Computed values

clean (001) face of HfO2 in the monoclinic phase, Cl atom (bonded to Al, and to 2 Hf of the surface; Cl-Al 2.26 Å, Cl-surface Hf 2.63 to 3.06 Å) of intact adsorbed AlCl3, surface concentration Γ = 0.95 nm⁻²
functional: r²SCAN+rVV10
remark: the surface is metastable, as it has a lower form; at best metastable, as a reacted form is lower
height above the topmost non-hydrogen atom of the adsorbate-free surface: 1.2 Å

bare Cu(100), C atom (bonded to O and 2 C, and to Cu of the surface; C-O 1.32 Å, C-C 1.39 to 1.52 Å, C-surface Cu 2.28 Å) of intact adsorbed hexafluoroacetylacetone (enol), coverage 0.99 per nm²
functional: r²SCAN+rVV10
height above the topmost non-hydrogen atom of the adsorbate-free surface: 2.2 Å